1. C10H18Cl3EuN2O5 [P-1, No. 2]: r2SCAN+rVV10 electrons per atom (filled shells, Eu 4f) 6.2, band centre from the valence band top (filled shells, Eu 4f) -1.23 eV, electrons per atom (filled shells, C 2p) 2.8, band centre from the valence band top (filled shells, C 2p) -4.61 eV, electrons per atom (filled shells, O 2p) 5.0, band centre from the valence band top (filled shells, O 2p) -4.28 eV
2. TiNbAl [P63/mmc]: r2SCAN electrons per atom (filled shells, Ti 3d) 2.9, band centre from the Fermi level (filled shells, Ti 3d) -1.53 eV, electrons per atom (filled shells, Nb 4d) 4.4, band centre from the Fermi level (filled shells, Nb 4d) -1.88 eV, electrons per atom (filled shells, Al 3p) 2.4, band centre from the Fermi level (filled shells, Al 3p) -2.42 eV